{"compound": "NdOsO4", "space_group": "Pna21", "method": "r2SCAN", "B0 [GPa]": 178}